According to DFT (r2SCAN), the (10-10) surface of BaRhIrO6 (space group P312) (ending in Rh over 2 O and, on the other side, ending in BaO2 over Ir) has a mean E_surf of 1.13 J m-2 and a tensile surface stress averaged over both faces and all in-plane directions of -0.3 N/m.